How well do first-principles methods describe TiNiSn (F-43m)?

Lattice thermal conductivity at 300 K: calculated: Boltzmann equation in PET-MAD, on a structure that the potential relaxed and DFT didn't, by the Boltzmann equation in a learned potential 16.08 W/(m K) | experiment: 9 W/(m K) (thermal conductivity, half-Heusler, polycrystal, 298 K, approximate, total); 9.3 W/(m K) (thermal conductivity, half-Heusler, 298 K); 8 W/(m K) (thermal conductivity, half-Heusler, 298 K, total, approximate, steady state); 7 W/(m K) (thermal conductivity, half-Heusler, 298 K, cast, total)